We ran r2SCAN+rVV10 on the reaction Ru(EtCp)(NC4H4) → C11H12NRu* + H* (by C-H scission; Ru(EtCp)(NC4H4) = (ethylcyclopentadienyl)(pyrrolyl)ruthenium) at a full inhibitor layer of aniline (bound by aniline → C6H6N* + ½ H2; 1.9 per nm²) on bare Ru(0001) surface (supercell area of 1.57 nm²) (remark: a spectator ligand has slipped on or left its metal; the inhibitors move aside, over an unknown barrier) and found that its TS bond length of the reacting C–H pair is 1.72 Å, its TS bond length of the reacting H–Ru pair is 1.68 Å and its TS bond length of the reacting C–Ru pair is 2.75 Å.

When the reaction Mo(PhEt)2 → C16H19Mo* + H* (by C-H scission; Mo(PhEt)2 = bis(ethylbenzene)molybdenum) at a full inhibitor layer of pyridine (bound by pyridine → C5H4N* + ½ H2; 4.7 per nm²), less one molecule per cell, on bare W(110) surface (supercell area of 1.48 nm²) is calculated with r2SCAN+rVV10 (remark: a spectator ligand has slipped on or left its metal; other bonds change too; the inhibitors move aside, over an unknown barrier), the TS bond length of the reacting C–H pair is 1.53 Å, the TS bond length of the reacting H–W pair is 1.81 Å and the TS bond length of the reacting C–W pair is 2.36 Å.